At the PBEsol on HSE06 geometries level, Mo at the Hf position (MoHf) in m-hafnium(IV) oxide (charge -1, spin 3/2, about C1 symmetry, nucleus: Hf with 7 O at 2.05 to 2.26 Å, 3.38 Å from the atom with the most spin) (remark: hardly checked against measurements for such a metal; the isotropic part lacks core polarization) shows an isotropic ¹⁷⁷Hf hyperfine coupling a of 5.67 MHz and an axial ¹⁷⁷Hf hyperfine coupling b (A∥ = a + 2b) of -0.15 MHz.